| Formula | Space group | Theory | Result |
|---|---|---|---|
| L21 Rh2HfAl | - | r²SCAN | density 11.12 g/cm³; energy above competing phases 20 meV/atom; cohesive energy 6.28 eV/atom; states at Fermi level 0.71 per eV per atom |
| tantalum niobium carbide (TaNbC2) | R-3m | PBEsol | density 11.26 g/cm³; energy above competing phases 15 meV/atom; states at Fermi level 0.34 per eV per atom |